Simulation summary

r2SCAN+rVV10 run on 2H-MoS2:Cl (P63/mmc, 6.25% S-site substitution, [Cl] = 2.3×10²¹ cm⁻³), bulk layered crystal, periodic neutral dopants, undoped r2SCAN+rVV10 lattice, site symmetry 3m (remark: not checked against measurements; another form is close in energy, and other methods may prefer it) finished: mean bond distance between the chlorine atom and its first neighbours = 2.526 Å, Cl off-center displacement = 0.13 Å, average nearest-neighbor distance of the replaced atom in the undoped crystal = 2.405 Å
r²SCAN run on ZnSe (F-43m) with Cl on 6.25% of the Se sites (1.4×10²¹ cm⁻³), periodic array of neutral dopants, at the undoped r2SCAN lattice, site symmetry -43m (remark: not checked against measurements) finished: mean bond distance between the chlorine atom and its first neighbours = 2.582 Å, Cl off-center displacement = 0.00 Å, average nearest-neighbor distance of the replaced atom in the undoped crystal = 2.454 Å